r2SCAN+rVV10 predicts that LuScInF$_{7}$ (Amm2) has a heat of formation of -3.82 eV per atom.
DFT-HSE06 gives Mg$_{3}$Ge$_{2}$ZnO$_{6}$ (Pm) (remark: doubtful: it includes the strain energy of another functional's geometry) a heat of formation of -1.86 eV per atom.
DFT-PBEsol gives Pb$_{3}$HgTe$_{4}$ (P4/mmm) a heat of formation of -0.26 eV per atom.
MACE-MPA-0 (machine-learned potential) predicts that In$_{5}$AlP$_{2}$As$_{4}$ (R3) has a heat of formation of -0.29 eV per atom.
PET-OMAD-S (machine-learned potential) gives CdCaTe2 (P4/mmm) a heat of formation of -0.92 eV per atom.
DFT-PBEsol gives SrCa$_{2}$Te$_{3}$ (P$\bar{3}$m1) a heat of formation of -1.68 eV per atom.
DFT-PBEsol predicts that Ca$_{2}$NbN$_{3}$ (C2/c) has a heat of formation of -1.29 eV per atom.
SOGGA predicts that MgCd3S2Se2 (R-3m) has a heat of formation of -0.69 eV per atom.
rVV10 gives HfZr$_{2}$Se$_{6}$ (P$\bar{3}$1m) a heat of formation of -1.30 eV per atom.
r2SCAN+D4 gives Bi3SbSeTe5 (Cm) a heat of formation of -0.26 eV per atom.
DFT-r2SCAN gives Zn$_{2}$Sn$_{2}$AsSb$_{3}$ (C2) a heat of formation of -0.14 eV per atom.
r2SCAN+SOC gives Ag3BiS4 (I-42m) (remark: doubtful: it includes the strain energy of another functional's geometry) a heat of formation of -0.07 eV per atom.
DFT (LDA) predicts that In$_{6}$NPSb$_{4}$ (Pmm2) (remark: doubtful: it includes the strain energy of another functional's geometry) has a heat of formation of -0.01 eV per atom.
DFT (LDA) gives AgIn3P2Te2 (P-4m2) a heat of formation of -0.19 eV per atom.
rMS-RPBEl gives Zr$_{3}$Ag$_{2}$AuAl$_{3}$ (P$\bar{6}$2m) a heat of formation of -0.42 eV per atom.
r2SCAN+SOC predicts that MgNbCu4 (F-43m) has a heat of formation of 0.08 eV per atom.
GAM gives Sc$_{2}$Se$_{2}$Te (Immm) a heat of formation of -1.05 eV per atom.
DFT-PBEsol gives Cd4TeO3 (P-43m) a heat of formation of -0.71 eV per atom.
DFT-r2SCAN predicts that LaCo$_{2}$Si (R$\bar{3}$m) has a heat of formation of -0.35 eV per atom.
revTPSS gives PbSn$_{3}$Se$_{4}$ (Cmmm) a heat of formation of -0.52 eV per atom.
SG4 predicts that ordered Sr0.5Ca0.5YAu2Zn2 (C2/m, No. 12) has a heat of formation of -0.58 eV per atom.
DFT-HSE06 predicts that PtCo$_{3}$Al$_{4}$ (P4/mmm) has a heat of formation of -0.60 eV per atom.
RPA@r2SCAN predicts that Mo$_{2}$RhPt (Pmmm) (remark: doubtful: it includes the strain energy of another functional's geometry) has a heat of formation of -0.26 eV per atom.
r2SCAN+rVV10+SOC gives Ca$_{2}$CuZn$_{6}$ (P$\bar{3}$m1) a heat of formation of -0.20 eV per atom.
r2SCAN+rVV10 predicts that AuCu2Ag (Pmmm) (remark: doubtful: it includes the strain energy of another functional's geometry) has a heat of formation of 0.02 eV per atom.
DFT-r2SCAN predicts that InCu$_{2}$Sn$_{4}$ (R$\bar{3}$m) has a heat of formation of 0.07 eV per atom.
SevenNet-l3i5+D3(BJ) (machine-learned potential) gives AlSeI (C2/m) a heat of formation of -0.88 eV per atom.
DFT-PBEsol predicts that Cu$_{3}$Ir$_{4}$Ga$_{2}$ (P$\bar{3}$m1) has a heat of formation of -0.07 eV per atom.
DFT-HSE06 gives Hg$_{3}$ZnSe$_{2}$Te$_{2}$ (R3m) a heat of formation of -0.37 eV per atom.
WC gives MgZnCdSe2Te (Cm) a heat of formation of -0.64 eV per atom.
PET-OMat-S (machine-learned potential) gives LaAlGe (I4$_{1}$md) a heat of formation of -0.71 eV per atom.
PET-MAD-S 1.6 (machine-learned potential) predicts that ZrHfSn (P4/nmm) has a heat of formation of -0.48 eV per atom.